Calculated properties

With DD-PBE0 on HSE06 geometries, we obtain for a substitutional ruthenium atom in cubic diamond (C) (charge +1, spin 1/2, about D2d symmetry, nucleus: C with 4 C at 1.51 to 1.56 Å, 2.58 Å from the atom with the most spin, mean of 8 alike) an isotropic ¹³C hyperfine coupling a of 6.98 MHz, an axial ¹³C hyperfine coupling b (A∥ = a + 2b) of 1.47 MHz and a net spin on the atom (in its Voronoi cell) of 0.006 electrons.

Calculations on Os on Si's site in 4H-SiC in P63mc (4H polytype, charge -1, spin 1/2, on the hexagonal site of Si, about Cs symmetry, nucleus: C with 3 Si at 1.83 to 1.84 Å and 1 Os at 2.06 Å, 2.06 Å from the atom with the most spin) with PBEsol on HSE06 geometries yield an isotropic ¹³C hyperfine coupling a of 4.80 MHz, an axial ¹³C hyperfine coupling b (A∥ = a + 2b) of 4.95 MHz and a net spin on the atom (in its Voronoi cell) of 0.062 electrons.

With hybrid DFT (HSE06), we obtain for the silicon–carbon complex (Si_Al–C_O) in sapphire (Al2O3) (charge +2, spin 1/2, about C1 symmetry, nucleus: C with 1 O at 1.53 Å, 1 Si at 1.87 Å and 2 Al at 2.07 to 2.09 Å, part of the defect and with the most spin) an isotropic ¹³C hyperfine coupling a of 72.3 MHz, an axial ¹³C hyperfine coupling b (A∥ = a + 2b) of 71.3 MHz, a net spin on the atom (in its Voronoi cell) of 0.690 electrons, a net s spin on the atom (in its PAW sphere) of 0.023 electrons and a net p spin on the atom (in its PAW sphere) of 0.382 electrons.

With hybrid DFT (HSE06), we obtain for C on O's site next to F on O's site in bixbyite In2O3 in Ia-3 (charge 0, spin 1/2, about C1 symmetry, nucleus: C with 4 In at 2.11 to 2.33 Å, part of the defect and with the most spin) (remark: this charge is never the stable one) an isotropic ¹³C hyperfine coupling a of 41.2 MHz, an axial ¹³C hyperfine coupling b (A∥ = a + 2b) of 55.4 MHz, a net spin on the atom (in its Voronoi cell) of 0.686 electrons, a net s spin on the atom (in its PAW sphere) of 0.017 electrons and a net p spin on the atom (in its PAW sphere) of 0.321 electrons.

Calculations on the vacancy–carbon complex (V_B–C_B) in h-BN (at the measured lattice, charge 0, spin 1, about Cs symmetry, nucleus: C with 3 N at 1.30 to 1.40 Å, part of the defect, 3.97 Å from the atom with the most spin) with hybrid DFT (HSE06) (remark: not fully relaxed) yield an isotropic ¹³C hyperfine coupling a of -0.86 MHz, an axial ¹³C hyperfine coupling b (A∥ = a + 2b) of 1.29 MHz, a net spin on the atom (in its Voronoi cell) of -0.006 electrons, a net s spin on the atom (in its PAW sphere) of -0.001 electrons and a net p spin on the atom (in its PAW sphere) of -0.008 electrons.